First-principles data

| formula | system | functional | remark | result |
|---|---|---|---|---|
| wurtzite-structure GaN containing 4.17 at.% zinc and 4.17 at.% zirconium relative to total cations | zero pressure, one Ga44Zn2Zr2N48 SQS | DFT-HSE06 | this method missed its lab check | calculated band gap (counting any defect levels) 3.10 eV |
| polar orthorhombic (Pca21) HfO2 with Sc on 6.25% of the cation sites and compensating vacancies on 1.56% of the O sites | (001) film at -3% biaxial strain, one quasi-random Hf30Sc2O63 cell, lowest unconstrained path found for polarization reversal in 32 formula units | HSE06 on r²SCAN+rVV10 geometries | - | calculated band gap (at the transition state) 5.15 eV |
| P42/nmc tetragonal ZrO2, La on 12.5% of cation sites, compensating O vacancies on 3.12% of O sites | epitaxial constraint: polar phase (001), biaxial strain +2%, orientation of lowest energy for this phase, 1 SQS, Zr28La4O62 | HSE06 on r²SCAN+rVV10 geometries | not checked against measurements; the tetragonal cell is distorted, and is tetragonal only on average | calculated band gap (counting any defect levels) 5.33 eV |
| Fe-doped monoclinic HfO2 (P21/c) with Fe on 18.8% of cation sites and charge-compensating vacancies on 4.69% of O sites | zero pressure, one Hf26Fe6O61 SQS | HSE06 on r²SCAN+rVV10 geometries | not checked against measurements | calculated band gap (counting any defect levels) 3.29 eV |
| sub-stoichiometric tetragonal HfO2 (P42/nmc) with 1.56% uncompensated vacancies on O sites | clamping: polar-phase (001) plane at -2% biaxial strain, orientation: lowest in energy for this phase, cell: Hf32O63 | DFT (LDA) | not checked against measurements | calculated band gap (counting any defect levels) 1.53 eV |
| anatase TiO2 with 2 Ga for Ti and 1 O vacancy in 8 formula units | lowest arrangement found, stress-free, space group C2/m | HSE06 on r²SCAN+rVV10 geometries | not checked against measurements; the anatase cell is probably only metastable | calculated band gap 4.24 eV |
| polar orthorhombic (Pca21) HfO2 with Lu on 6.25% of the cation sites and Nb on 6.25% of the cation sites | zero pressure, one Hf28Lu2Nb2O64 SQS | DFT-HSE06 | not checked against measurements | calculated band gap (counting any defect levels) 4.76 eV |
| polar o-Hf0.5Zr0.5O2 with 6.25% of the cations replaced by Ti | (001) epitaxial film, 0% biaxial strain, alloy modeled by one Hf15Zr15Ti2O64 SQS, polarization reversal of 32 formula units along the lowest path found without constraints | HSE06 on r²SCAN+rVV10 geometries | - | calculated band gap (at the transition state) 4.69 eV |